Calculated properties

Crystal & Symmetry & System & Theory & Computed electronic band gap [eV] & expt. \\
\hline
Cd$_4$Mg$_2$Se$_2$S$_3$Te & Cm & - & TM & 1.08 & - \\
MoO3-II & P21/m & -3% uniaxial strain along [100] & PBEsol & 1.19 & unstrained MoO3 (Pnma): band gap 2.9 eV (crystalline) \\
Hg$_2$Au$_2$Pb$_3$Sb$_4$ & P-3m1 & - & HSE06 & 0.00 & - \\
Zn$_2$GaFe$_3$ & P4/mmm & - & HSE06 & 0.00 & - \\
CrCoPt6 & P4mm & -1% biaxial strain in the (001) plane & PBEsol & 0.00 & - \\
Rh2RuAl4 & R3m & +1% biaxial strain in the (0001) plane & PBEsol & 0.00 & - \\
Bi2Te3-type In2Te3 & R-3m & +2.25% shear strain between [1-100] and [11-20] & HSE06+D3(BJ) & 0.00 & unstrained In2Te3 (F-43m): band gap 1.0 eV (298 K) \\
Lu2WMo & P4mm & -1% biaxial strain in the (100) plane & optPBE-vdW & 0.00 & - \\